DFT results

YF<sub>3</sub>(010) slab, reaction Y(OCH3)2* + F* → Y vacancy + YF(OCH3)2(g) at a top Y atom (originally bonded to 8 F), lateral cell area of 1.66 nm²
functional: RPBE//r²SCAN+rVV10
remark: not checked against measurements
etch product desorption energy: 3.11 eV

α-AlF<sub>3</sub>(01-12) at its fivefold-coordinated site, reaction Al(CF3COO)* + 2 F* → Al vacancy + AlF2(CF3COO)(g) at a top Al atom (originally bonded to 5 F), lateral cell area of 1.92 nm²
functional: ωB97M-V//r²SCAN+rVV10
remark: not checked against measurements
etch product desorption energy: 6.33 eV

fluorine-terminated rutile SnO<sub>2</sub>(110) at 9.3 F nm⁻², reaction Sn(TMEDA)* + 4 F* → Sn vacancy + SnF4(TMEDA)(g) (TMEDA = tetramethylethylenediamine) at a top Sn atom (originally bonded to 5 O and 1 F), lateral cell area of 1.29 nm²
functional: rev-vdW-DF2//r²SCAN+rVV10
remark: not checked against measurements; a state may be metastable; its electronic state is in doubt; sensitive to the slab's thickness
etch product desorption energy: 2.59 eV

InF<sub>3</sub>(01-12) slab, reaction In(CH3CN)2* + 3 F* → In vacancy + InF3(CH3CN)2(g) at a top In atom (originally bonded to 6 F), lateral cell area of 1.17 nm²
functional: HSE06-D3(BJ)//r²SCAN+rVV10
remark: not checked against measurements; a state may be metastable
etch product desorption energy: 3.96 eV

HfF<sub>4</sub>(-111) slab, reaction Hf(CH3)2* + 2 F* → Hf vacancy + HfF2(CH3)2(g) at a top Hf atom (originally bonded to 6 F), lateral cell area of 1.78 nm²
functional: r²SCAN+rVV10
remark: not checked against measurements
etch product desorption energy: 2.75 eV

fluorinated (-111) surface of monoclinic HfO<sub>2</sub> with 18.3 F atoms per nm², reaction Hf(CH3COO)2* + 2 F* → Hf vacancy + HfF2(CH3COO)2(g) at a top Hf atom (originally bonded to 6 F; already out on the surface, 6.3 Å from its lattice site), rebuilt surface structure, A<sub>cell</sub> = 1.31 nm²
functional: HSE06-D3(BJ)//r²SCAN+rVV10
remark: not checked against measurements; the surface has many rebuilt forms, and lower ones may exist; the surface is metastable, as it has a lower form
etch product desorption energy: 3.49 eV

glassy HfOF<sub>2</sub>, reaction Hf(C2H5)2* + 2 F* → Hf vacancy + HfF2(C2H5)2(g) at a top Hf atom (originally bonded to 6 F), lateral cell area of 1.39 nm²
functional: rev-vdW-DF2//r²SCAN+rVV10
remark: not checked against measurements; one site of one small amorphous model
etch product desorption energy: 2.31 eV

a-SiO<sub>2</sub> with 1.4 free OH/nm², reaction Si(CF3COO)4* + 4 H* (on O) → Si vacancy holding 4 H + Si(CF3COO)4(g) at a top Si atom (originally bonded to 4 O), lateral cell area of 1.45 nm²
functional: r²SCAN+rVV10
remark: not checked against measurements; a state is an ion pair, not a neutral adsorbed molecule; a state may be metastable; another Si also takes a fifth neighbour, which the equation doesn't show; crowded by its periodic images; one patch of a glass that a learned potential made; the site is in a strained three-membered ring; the surface is metastable, as it has a lower form
etch product desorption energy: 2.21 eV

SrF<sub>2</sub>(111) slab, reaction Sr(CF3COO)2* → Sr vacancy + Sr(CF3COO)2(g) at a top Sr atom (originally bonded to 7 F), lateral cell area of 1.29 nm²
functional: rev-vdW-DF2//r²SCAN+rVV10
remark: not checked against measurements
etch product desorption energy: 5.40 eV

glassy GaF<sub>3</sub>, reaction Ga(HCOO)2* + F* → Ga vacancy + GaF(HCOO)2(g) at a top Ga atom (originally bonded to 5 F), lateral cell area of 1.39 nm²
functional: r²SCAN+rVV10
remark: not checked against measurements; one site of one small amorphous model
etch product desorption energy: 3.21 eV

β-ZrF<sub>4</sub>(100) with one added ZrF<sub>4</sub> unit, reaction Zr(OH)* + 3 F* → ZrF3(OH)(g) at the added Zr atom (originally bonded to 6 F), lateral cell area of 1.54 nm²
functional: rev-vdW-DF2//r²SCAN+rVV10
remark: not checked against measurements
etch product desorption energy: 1.49 eV

clean (111) surface of bixbyite Y<sub>2</sub>O<sub>3</sub>, reaction YCl3(PEt3)* + 3 H* (on O) → Y vacancy holding 3 H + YCl3(PEt3)(g) at a top Y atom (originally bonded to 5 O), lateral cell area of 1.94 nm²
functional: ωB97M-V//r²SCAN+rVV10
remark: not checked against measurements; a state may be metastable
etch product desorption energy: 7.19 eV